DFT results

1. Pd6NiSn (P4/mmm): LAK (remark: doubtful: it includes the strain energy of another functional's geometry) enthalpy of formation -0.10 eV/atom
2. Rh2PtIn (P4/mmm), Zn substituting for In, 1 in 8: r2SCAN+D3(BJ)-ATM+SOC electronic DOS in a window of about ±0.4 eV centered on the Fermi energy 0.835 states/eV per atom
3. IrPTe(001) surface (P2<sub>1</sub>3), 12.0 Å thick film: DFT (LDA) (remark: doubtful: it includes the strain energy of another functional's geometry) surface energy 1.54 J/m²
4. Zr<sub>5</sub>Te<sub>6</sub> (P-3m1), P substitutional on Te (site 3 of 3), 1/18 substitution: DFT (r2SCAN) a-axis lattice constant 11.84 Å, unit-cell parameter c 7.075 Å, average distance from the dopant site to its 5 nearest neighbors 2.694 Å, atomic volume change ΔΩ/Ω<sub>0</sub> -0.969 %
5. Pb<sub>2</sub>CdO<sub>2</sub>Cl<sub>2</sub> (C2/m): hybrid DFT (HSE06) calculated band gap 3.35 eV
6. Tl2MnBr2Cl4 (I4/mmm): hybrid DFT (HSE06) calculated band gap 0.92 eV
7. Ti<sub>7</sub>CuAl<sub>6</sub> (P2/m), neutral interstitial O atom, 28-site supercell, all Δμ = 0 relative to the elemental phases: hybrid DFT (HSE06) (remark: doubtful: it includes the strain energy of another functional's geometry) ΔE<sub>f</sub> -3.47 eV
8. MgVRu2 (P4/mmm), (110) surface, 6.3 Å film: DFT (r2SCAN) vacuum work function 4.51 eV
9. Hf<sub>4</sub>Te<sub>5</sub>S<sub>3</sub> (Cm): PET-MAD-S 1.6 (machine-learned potential) (remark: doubtful: it includes the strain energy of another functional's geometry) enthalpy of formation -1.30 eV/atom
10. TaCo<sub>2</sub>Al<sub>5</sub>(100) surface (I4/mmm), 5.8 Å thick film: PET-OMat-S (machine-learned potential) surface energy 2.02 J/m²
11. silver metaborate (C2/c): r2SCAN+rVV10 CBM effective mass 0.66 m0
12. Pb4SSe3 (P4/mmm), neutral Se-on-Pb antisite (next to 4 S and 2 Se), 32-atom cell, from the pure elements: DFT (LDA) (remark: doubtful: it includes the strain energy of another functional's geometry) ΔE<sub>f</sub> 2.69 eV
13. strontium scandate (Cmcm), neutral Sc vacancy, 42-site supercell, all Δμ = 0 relative to the elemental phases: SevenNet-0 (machine-learned potential) ΔE<sub>f</sub> 11.90 eV
14. Y<sub>4</sub>ZnGa<sub>3</sub> (Pmm2), neutral Zn on the Y site (next to 6 Ga and 1 Zn), 32-atom supercell: GAM electronic DOS in a window of about ±0.4 eV centered on the Fermi energy 1.008 states/eV per atom
15. NaIrS<sub>2</sub> (P-3m1): SCAN hole effective mass (harmonic mean over directions) 0.886 m0
16. TiCoGe<sub>2</sub> (P4/nmm), neutral Ge vacancy (4-fold site), 32-site supercell, all Δμ = 0 relative to the elemental phases: vdW-DF-cx (remark: doubtful: it includes the strain energy of another functional's geometry) ΔE<sub>f</sub> 2.61 eV